Computed values

fluorine-assisted abstraction N2H4* + F* → NH2NH* + HF* on Rh(111) precovered with 9.9 F per nm², 1.01 nm² cell | r²SCAN+rVV10//rev-vdW-DF2 (remark: the same calculation in rev-vdW-DF2 missed its lab check on clean surfaces' barriers; the slab's lower magnetic state isn't used) | activation energy relative to the separately adsorbed reactants: 0.70 eV
the reaction Al(CH3)3F* + RuF4* → Al(CH3)2F* + Ru(CH3)F4* on Al/Ru-terminated RuAl(110) | rev-vdW-DF2 (remark: this method missed its lab check; a bond is so stretched that an adsorbate may be little more than its pieces; the path may not begin at the reactant's pose; further bonds break past the saddle) | activation energy relative to the separately adsorbed reactants: 1.01 eV